## methylated amorphous SiO2 as a model for SiOCH, with 2.8 Si–CH3 nm⁻² and 1.4 OH nm⁻², full inhibitor layer of aniline (bound by aniline → C6H6N* + H*, opening a bond of the surface), 1.45 nm² cell, 4.1 molecules per nm²
r2SCAN+rVV10 results
remark: this method missed its lab check on layers' densities and losses; one patch of a glass that a learned potential made; sensitive to the site; the layer with a gap isn't in its best packing; the slab may have a lower form; this layer may not form
reaction energy of putting back the most weakly held molecule: -0.53 eV